We ran GGA-PBE on an atomically thin sheet of PbSnO2 (biaxial strain ε_∥ = +4%) (remark: doubtful) and found that its ionization energy is 5.30 eV. We ran GGA-PBE on NaLiNb2O6 (R3) (+1% biaxial strain in the (0001) plane) and found that its out-of-plane strain ε_⊥ for the (0001) orientation is -0.490 %. When rhombohedral Ti3Nb2N5 (No. 166) (-3.6% biaxial strain parallel to (10-10), zero out-of-plane strain) is calculated with PW91, the average DOS within approximately ±0.2 eV of the Fermi level is 0.371 states/eV per atom. When orthorhombic ordered PdGe0.5Si0.5 (No. 26) is calculated with PET-OMAD-S (machine-learned potential), the G_Hill is 52.47 GPa and the isotropic Young's modulus in the Voigt–Reuss–Hill (VRH) scheme is 140.6 GPa. When Ga4N3P (P3m1) is calculated with GGA-PBEsol, the mean atomic volume is 13.3 Å³ per atom. We ran PET-OMat-S (machine-learned potential) on tetragonal HfCrNbN3 (No. 107) and found that its elastic stiffness c11 is 403.8 GPa, its elastic stiffness c12 is 185.7 GPa, its elastic stiffness c13 is 139.2 GPa, its elastic stiffness c33 is 374.2 GPa and its elastic stiffness c44 is -339.8 GPa. In the lab, unstrained CoFe (CsCl type (B2), Pm-3m) shows a saturation moment per atom of 2.35 μB (atomically ordered). When monoclinic CoFe (No. 8) (+1.6% [100] uniaxial strain) is calculated with DFT-LDA, the magnetic moment is 2.21 μB/atom. We ran DFT-LDA on trigonal ordered ZnS0.5Se0.5 (No. 156) (-1.5% biaxial strain parallel to (0001)) and found that its mean atomic volume is 19.7 Å³ per atom.